Calculated properties

At the r2SCAN level, beta-gallium(III) oxide [C2/m, #12] (biaxial ε_∥ = +1%, (001) plane) shows a static dielectric constant κ of 11.1. In experiments on unstrained Ga2O3 (C2/m), the static permittivity is 10 (approximate).
According to PBEsol, Rb2AuBr [P4/mmm, #123] has a static dielectric constant κ of 8.2.
At the r2SCAN level, Cs2PtCl2Br2 [Pmm2] (-1% biaxial strain in the (001) plane) shows a static dielectric constant κ of 4.7.
At the r2SCAN level, Ba4PI4Br [C2/m] (+1.6% biaxial strain in the (100) plane, other dimensions held) shows a static dielectric constant κ of 9.0.
At the PBEsol level, MgIn2SiO6 [R-3, #148] shows a static dielectric constant κ of 21.7.
At the r2SCAN level, CuGaCl4 [I-4, #82] (biaxial ε_∥ = +2%, (001) plane) shows a static dielectric constant κ of 4.8.
At the r2SCAN level, Ba3MoO6 [C2/m, #12] (biaxial ε_∥ = +1%, (010) plane) shows a static dielectric constant κ of 36.8.
According to PBEsol, LaIrH6 [R-3m] (+1.2% biaxial strain in the (11-20) plane) has a static dielectric constant κ of 29.4.
According to r2SCAN, CaRhO6I [P312] has a static dielectric constant κ of 9.3.
According to r2SCAN, K3LuBr6 [R3, #146] has a static dielectric constant κ of 5.5.
According to PBEsol, AgLiHgSiS4 [I-4, #82] has a static dielectric constant κ of 11.7.
According to PBEsol, CsYHgF6 [P312, #149] (uniaxial strain ∥ [0001]: -1%) has a static dielectric constant κ of 7.4.
According to r2SCAN, Li2MgI4 [Cmmm] has a static dielectric constant κ of 12.1.
At the r2SCAN level, Sc3In3GaN7 [R3m, #160] shows a static dielectric constant κ of 49.7.
At the r²SCAN+D3(BJ) level, ordered NaAl0.5Ga0.5S2 [I-4, #82] shows a static dielectric constant κ of 7.6.
According to PBEsol, Cs2RbIrH6 [Fm-3m] has a static dielectric constant κ of 9.0.
At the PBEsol level, CdSb2 [Pna2_1, #33] (remark: doubtful) shows a static dielectric constant κ of 15.8.
According to PBEsol, SrSb2SnO6 [R3, #146] (uniaxial strain ∥ [0001]: +1.5%) has a static dielectric constant κ of 9.1.
According to r2SCAN, scheelite-type strontium molybdate (+4.5% (100) biaxial strain, out-of-plane dimension fixed) has a static dielectric constant κ of 11.2. Experimentally, unstrained SrMoO4 (I41/a) has a static permittivity of 9.49 (ceramic, microwave frequency).
At the r²SCAN+D4 level, SrMgO2 [P3_121, #152] shows a static dielectric constant κ of 11.1.
According to PBEsol, TlScF6 [R-3, #148] (uniaxial strain ∥ [0001]: +1.2%) has a static dielectric constant κ of 8.4.
According to r²SCAN+D3(BJ), RbMgCsF4 [I4mm] has a static dielectric constant κ of 6.0.
According to PBEsol, Hf2GeN4 [I-42d] (+2.4% uniaxial strain along [001]) has a static dielectric constant κ of 30.3.
According to PBEsol, Be4Si3CN8 [C2] (-3.6% uniaxial strain along [001], other dimensions held) has a static dielectric constant κ of 8.5.
According to r2SCAN, Ca4PCl5 [C2/m, #12] has a static dielectric constant κ of 7.1.
At the r²SCAN+D4 level, ordered Ga0.75Al0.25P0.25As0.75 [Pmm2, #25] (biaxial ε_∥ = +1%, (001) plane) shows a static dielectric constant κ of 12.1.
According to BLYP+D3(BJ)-ATM, BeZn3Te4 [P-43m, #215] (biaxial ε_∥ = -3%, (001) plane) has a static dielectric constant κ of 10.5.
At the r2SCAN level, Ba3HfSnPbO9 [P3m1, #156] shows a static dielectric constant κ of 26.3.
At the r2SCAN level, ordered K2Se0.5S2.5 [Cm, #8] shows a static dielectric constant κ of 7.3.
At the PBEsol level, KCuS [Cmcm, #63] shows a static dielectric constant κ of 6.0.
According to PBEsol, TeSe3O12 [P2, #3] (shear strain of +1.5% between the [001] and [010] directions) (remark: doubtful) has a static dielectric constant κ of 14.1.
At the r2SCAN level, NbSbP2O10 [P4mm, #99] (biaxial ε_∥ = +1.6%, (001) plane) shows a static dielectric constant κ of 12.3.